Cr + Tc system (two neutral atoms in free space), lowest electronic state found, head-on collision, by centre-of-mass energy
functional: scalar-relativistic PBE0
remark: not checked against measurements
distance of closest approach r<sub>0</sub> at E = 1000 eV: 0.592 Å
distance of closest approach r<sub>0</sub> at E = 3000 eV: 0.4103 Å

InAl<sub>7</sub>N<sub>8</sub> (#8), Ti<sub>Al</sub>, an ordered alloy, on the 4b site with 4 N neighbours at a mean 1.90 Å
functional: DD-RSH-CAM
remark: less sure for a partly filled d or f shell; a charge may not be stable; this method missed its lab check
(0/-) charge transition level above the VBM: 5.19 eV
(0/-) charge transition level below the CBM: 0.04 eV

diamond cubic Si (Fd-3m), C on Si's site next to interstitial Cl, charge -1, Cs but nearly C3v symmetry, local vibrational mode: the 2nd highest of 3
functional: RPBE at r2SCAN's lattice
harmonic frequency calculated in the 64-atom host supercell with one k-point: 682 cm^-1

an O vacancy in amorphous In-Ga oxide (In:Ga = 1:5), 180-atom sample no. 3
functional: HSE06 + transition-state theory with r2SCAN prefactors
remark: a learned potential made the glass; not checked against measurements; corrected for the glass's own relaxation
base-10 logarithm of the defect diffusivity in cm²/s at 100 °C, Fermi energy at the conduction band edge, with trapping at charge 0: -25.8
base-10 logarithm of the defect diffusivity in cm²/s at 200 °C, Fermi energy at the conduction band edge, with trapping at charge 0: -20.7
base-10 logarithm of the defect diffusivity in cm²/s at 300 °C, Fermi energy at the conduction band edge, with trapping at charge 0: -17.4
base-10 logarithm of the defect diffusivity in cm²/s at 400 °C, Fermi energy at the conduction band edge, with trapping at charge 0: -15.0

the reaction SiH3SiHSiH3* → SiH3SiH* + SiH3* on Si-terminated tetragonal WSi2(112)
functional: harmonic transition-state theory on optB88-vdW//rev-vdW-DF2
remark: the same calculation in rev-vdW-DF2 missed its lab check on barriers; no saddle, as the path falls straight to the products
base-10 logarithm of the forward reaction rate constant in s⁻¹ at 200 °C: 6.5
base-10 logarithm of the forward reaction rate constant in s⁻¹ at 300 °C: 7.4
base-10 logarithm of the forward reaction rate constant in s⁻¹ at 400 °C: 8.1
log₁₀(k_−1/s⁻¹), reverse step, per site with θ = 1 for each reacting adsorbate, T = 300 °C: 3.5

surface reaction CH<sub>3</sub>CH<sub>2</sub>C_ads → CH<sub>3</sub>CHC_ads + H_ads on single-crystal Rh(111)
functional: r2SCAN+rVV10//rev-vdW-DF2
remark: not checked against measurements; the slab's lower magnetic state isn't used
energy of reaction with all species adsorbed separately: 0.01 eV

the reaction CCHCC* → CHC* + C2* on Ru(10-15)
functional: harmonic transition-state theory on rev-vdW-DF2
remark: this method missed its lab check on barriers
base-10 logarithm of the forward reaction rate constant in s⁻¹ at 200 °C: 7.3
base-10 logarithm of the forward reaction rate constant in s⁻¹ at 300 °C: 8.3
base-10 logarithm of the forward reaction rate constant in s⁻¹ at 400 °C: 9.0
log₁₀(k_−1/s⁻¹), reverse step, per site with θ = 1 for each reacting adsorbate, T = 300 °C: -1.2

amorphous InGaZnO<sub>4</sub> with 6.9 OH groups/nm², N atom (bonded to 2 C and Hf; accepting an H bond from O; one of 2 alike) of intact adsorbed Hf(NMe2)4, coverage 0.86 per nm²
functional: PBEsol ΔSCF on r2SCAN+rVV10 geometries
remark: not checked against measurements; one small patch, and a learned potential made the glass; the surface is metastable, as it has a lower form
N 1s core-level shift with respect to N bound to 2 C and Hf in gas-phase Hf(NMe2)4: -0.48 eV

dehydrated amorphous SiO<sub>2</sub> with strained, exposed Si sites and 1.4 free OH/nm², Hf atom (in F2Hf; bonded to 2 F, and to 3 O of the surface) of reacted HfF4 (split into F2Hf (on O) and 2 × F (on Si)), coverage 0.69 per nm²
functional: r2SCAN on r2SCAN+rVV10 geometries
remark: one small patch, and a learned potential made the glass; the surface is metastable, as it has a lower form; other products may be lower
ground-state q<sub>Bader</sub>(Hf): 2.68 e
Q<sub>Bader</sub> of Hf (final state, incl. core-hole charge): 2.90 e
Bader electron gain ΔN of the adsorbate in response to core ionization (overestimates the transferred charge): 0.49

gas-phase reaction InCl2(OEt) → InCl2 + OEt
functional: r2SCAN-D4//PBE0-D3(BJ)
remark: not checked against measurements
reaction enthalpy for bond cleavage at 298 K: 260.5 kJ mol⁻¹

4H-SiC (#186), Vac<sub>Si</sub>, 4H polytype, charge -1, spin 3/2, on the hexagonal site of Si, about C3v symmetry
functional: r2SCAN on HSE06 geometries
remark: such values missed their lab check; not corrected for spin contamination; values under 150 MHz may be the supercell's
D<sub>SS</sub>: 20 MHz
magnitude of the transverse zero-field splitting from dipolar spin-spin coupling alone: 0.00 MHz

vacant O site near the boundary between non-crystalline Al<sub>2</sub>O<sub>3</sub> and non-crystalline InGaZnO<sub>4</sub>, 5.1 Å into the amorphous Al2O3 from interface 2, total charge 0, reaction: the O vacancy + H2 → 2 H on its cations
functional: HSE06
remark: one path at one site in one model; not checked against measurements
E<sub>a</sub> (forward): 0.65 eV
energy of the transition state relative to the final state: 1.74 eV
ΔE<sub>rxn</sub>: -1.08 eV